Simulation summary

Crystal	Symmetry	Functional	Result
MgMo9Zn7Al18Ge	P1	r2SCAN	density ρ 5.96 g/cc; formation energy ΔE$_{cp}$ relative to the most competing phases 35 meV/atom; cohesive energy per atom 3.92 eV/atom; DOS at E$_F$ 0.16 per eV per atom
Cu2VBr5	I4/m	r2SCAN	ΔE$_f$ -0.7 eV/atom